Computed values

At the TM level, Si substituting for Sb (3-fold site) in KV3Sb5 (space group P6/mmm) (1 in 15) shows a density of states within about 0.4 eV of the Fermi energy of 0.561 states/eV per atom. At the HSEsol level, a (010) slab of Cu2 Hg1 Se1 Si1 Te3 (space group Cm, No. 8) (film 8.5 angstroms in thickness) (remark: doubtful: the cells may differ in a second way, such as a distortion that only some of them made, so their differences needn't come from the stated change) shows a calculated VBM–CBM gap of 1.63 eV. At the SOGGA11 level, a neutral Au-site vacancy (V$_\text{Au}$) (site 3 of 4) in Au3 Cu1 Sn4 (space group P$\bar{3}$m1, No. 164) (pure-element reservoirs, 48-atom supercell) (remark: doubtful: it includes the strain energy of another functional's geometry) shows an E$_{form}$ of 0.73 eV. At the PBEsol level, the (110) surface of HfTa2Mn3 (space group P4/mmm) (4.3 Å film) shows a net magnetic moment μ of 0.67 μB/atom. According to HSE06+BSE, a 2D sheet of Br1 I1 S2 Sc2 (space group Pmm2, No. 25) (1L nanosheet) has an electron–hole binding energy of the lowest direct excitonic state of 0.808 eV and a lowest optically allowed excitonic transition energy of 2.108 eV. At the PBEsol level, a neutral Cu-on-Al antisite in Ti2Ir2CoCuAl2 (space group P-4m2) (32-atom cell, from the pure elements) shows an E$_{form}$ of 1.50 eV. According to r²SCAN, substitutional Ge on the Tl site (Ge$_\text{Tl}$) in pyrochlore Tl$_{2}$Pt$_{2}$O$_{7}$ (sublattice concentration 1/8) has a substitutional energy of -0.28 eV. According to HSEsol, As2 O8 Si1 Sr1 (space group C2/m, No. 12) has a calculated VBM–CBM gap of 5.45 eV.